(101) surface of α-cristobalite SiO2 with 4.9 Q³ silanols/nm², band of the Hf-O stretch of O bonded to Hf and La (mixed with the motion of the slab's own bonds; one mode per cell) at the reacting site after the step La-O-H* + Hf(NMe2)4 → La-O-Hf(NMe2)3* + HNMe2 (earlier: LaCp3 binds at O-H and loses Cp as CpH, then H2O replaces the grafted group's Cp with OH, releasing CpH (twice)), slab model with a cell area of 1.6 nm²
functional: DFT-PBEsol
remark: such values missed their lab check in r2SCAN+rVV10; another conformer than in r2SCAN+rVV10; other bonds also changed, which the equation doesn't show; the product may have lower forms; less sure, as it couples to atoms that were held
ω_harm: 717 cm-1

gas-phase protolysis Ti(CH3)2Cp2 + HI → Ti(CH3)2CpI + CpH
functional: r²SCAN-D4//ωB97X-D3(BJ)
remark: the same calculation in ωB97M-V missed its lab check on transition metals' reaction enthalpies
ΔrH(298 K): -18.7 kJ mol⁻¹

(2×1)-reconstructed Si(100) surface with each dimer capped by one NH2 and one H and all NH2 on the same side of the row, band of the bend of SiH bonded to three Si (2 modes per cell) at the reacting site before the step N-H* + Hf(NEtMe)4 → N-Hf(NEtMe)3* + HNEtMe, slab model with a cell area of 1.2 nm²
functional: rev-vdW-DF2
remark: not checked against measurements
IR intensity per cell with the field normal to the surface: 0.1 km/mol

unpassivated clean GaN(10-10) surface, reaction Ga(CH3)3(g) → Ga(CH3)2* + CH3* (dissociative adsorption; Ga(CH3)2 goes to the N atom and CH3 to the In atom) at two bonded surface atoms (bare In and bare N), 1.32 nm² simulation cell
functional: r²SCAN+rVV10
remark: this method missed its lab check on barriers; no saddle was found; the barrier from the intact adsorbed state is unknown
barrier height with respect to the start of the path: 0.00 eV

(01-12) InF3, reaction In(CF3COO)* + 2 F* → In vacancy + InF2(CF3COO)(g) at a top In atom (originally bonded to 6 F), in-plane supercell area: 1.17 nm2
functional: HSE06-D3(BJ)//r²SCAN+rVV10
remark: not checked against measurements
energy cost of releasing the etch product from the surface into the gas phase: 5.07 eV

cubic carbon (C) [#227], N(i), total magnetic moment 0 μB for q = +1 and 1 μB for q = 0
functional: HISS
mass-weighted displacement ΔQ between charge states +1 and 0: 0.33 amu^½ Å
largest atomic displacement between the +1 and 0 charge states: 0.03 Å

m-zirconium(IV) oxide, Ge(Zr)–Ti(Zr) center, charge state 0
functional: DFT (r2SCAN)
remark: such values missed their lab check
O 1s XPS binding energy shift from the pristine host (initial-state approximation, one atom 1.2 Å away from the defect center): 0.02 eV
initial-state chemical shift of the O 1s binding energy with respect to the defect-free host, averaged over 2 atoms located 2.1 Å from the center of the defect: 0.23 eV
O 1s XPS binding energy shift from the pristine host (initial-state approximation, one atom 2.3 Å away from the defect center): 0.19 eV
O 1s XPS binding energy shift from the pristine host (initial-state approximation, one atom 2.7 Å away from the defect center): -0.08 eV
initial-state O 1s core-level binding-energy shift relative to the perfect crystal (single atom 2.9 Å from the defect center, lower value of the 2 inequivalent sites at that distance): -0.12 eV
initial-state O 1s core-level shift (CLS, binding-energy scale) from pristine bulk for one atom in the shell 2.9 Å from the defect center, higher in value of the shell's 2 site classes: 0.06 eV

amorphous In-Ga-Zn oxide (In:Ga:Zn = 10:1:1), O atom (bonded to 2 In, 1 Ga and 1 Zn; 2.96 Å from the defect) at an O vacancy holding one H (charge +1; as H on metal; the missing O was bonded to 2 In and 1 Ga; nearest metals Ga at 2.0 Å, In at 2.3 Å, In at 2.7 Å, Zn at 3.7 Å and Ga at 3.8 Å)
functional: HSE06 on r²SCAN geometries
remark: such values missed their lab check; a learned potential made the glass
¹⁷O quadrupole coupling constant (C_Q): 1.66 MHz

pristine hexagonal La2O3(0001), Cl atom (bonded to Hf, and to La of the surface; one of 2 alike) of intact adsorbed HfCl4, coverage 0.83 × 10¹⁴ cm⁻²
functional: r²SCAN ΔSCF on r²SCAN+rVV10 geometries
remark: its lab check passed, but had no case like this; a little less sure, as it converged slowly
Cl 2p3/2 binding energy (referenced to the vacuum level of the adsorbate-free surface, calibrated to one measured line): 203.48 eV

exchange reaction Hf(CH3)3Cl(g) + Al(CH3)3(g) → Hf(CH3)4(g) + Al(CH3)2Cl(g)
functional: ωB97X-D3(BJ)
bond length r(Hf–Cl) (reactant 1, reacting bond): 2.36 Å
Mayer bond order of the first reactant's reacting hafnium–chlorine bond: 1.06
q(Hf) (Hirshfeld, reactant 1): 0.76 e
length of the aluminum–carbon bond that reacts in the second reactant: 1.96 Å
Al–C Mayer bond order in the second reactant (reacting bond): 1.05
aluminum partial charge in reactant 2 (Hirshfeld scheme): 0.59 e

baddeleyite-type hafnium(IV) oxide, Sn(Hf)–Ta(Hf) center, charge 0, spin 1/2, about C1 symmetry, nucleus: Hf with 7 O at 2.05 to 2.24 Å, 3.96 Å from the atom with the most spin
functional: r²SCAN on HSE06 geometries
remark: hardly checked against measurements for such a metal; this charge is never the stable one; the isotropic part lacks core polarization
A_iso(¹⁷⁷Hf): 6.59 MHz
dipolar ¹⁷⁷Hf hyperfine coupling constant T (A∥ = a_iso + 2T): 0.66 MHz

surface reaction HCHO_ads → CH2_ads + O_ads on Ru(0001) with 2.9 × 10¹⁴ cm⁻² of preadsorbed CH2CHCH2, periodic surface cell of 1.02 square nanometres
functional: harmonic transition-state theory on r²SCAN+rVV10//rev-vdW-DF2
remark: the same calculation in rev-vdW-DF2 missed its lab check on clean surfaces' barriers; any barrier to entering the layer is left out
base-10 logarithm of the reaction probability per incident gas molecule at 300 °C, if not blocked by the layer: 0.0

an intermediate of the gas-phase insertion NbF5 + SiHCl → Nb(SiHClF)F4, singlet, with both the old and the new bonds, off the path
functional: PBE0-D3(BJ)//ωB97X-D3(BJ)
remark: not checked against measurements
relative enthalpy at 298 K (vs. separated reactants): -86.2 kJ mol⁻¹

monoclinic HfO2(010) between Pt(111) electrodes, O atom (bonded to 4 Hf at 2.08 to 2.30 Å; 3.8 Å from the defect's centre; 4.1 Å into the monoclinic HfO2(010) from the electrode's outer plane) at interstitial N (1.2 Å outside the electrode's outer plane) in a stack
functional: LAK ΔSCF on r²SCAN geometries
remark: atoms' shifts narrowly missed their lab check; one small model of the interface
O 1s core-level shift relative to the same atom in the defect-free structure: 0.04 eV

bare W(110), surface W atom (bonded to H and 10 W, and to Si of the adsorbate; level with the adsorbate-free surface's top heavy atom; one of 2 alike) beside reacted SiH2(NEt2)2 (split into C8H21N2Si (on W) and H (on W)), coverage 0.67 per nm²
functional: r²SCAN+rVV10
remark: other products may be lower
r(W-H): 1.84 Å
minimum W–W bond length: 2.71 Å
maximum W–W bond length: 3.20 Å
tungsten–silicon bond distance to the adsorbate: 2.52 Å

Cl substituting for Si at the metastable form of the coincidence interface of Si-terminated NiSi2(111) with N-terminated TiN(111), one solute atom per 0.88 nm², matched at 7:12 surface cells, rotated by 10.9°, TiN strained by -2.8% and -2.8%
functional: DFT-PBEsol
remark: not checked against measurements; an idealized interface, with no sites tried inside the TiN; the clean interface may be only metastable; the solute relaxes over 1 Å off that site
solute segregation energy to the energetically preferred site from a substitutional site in bulk NiSi2 (negative if bound): -1.62 eV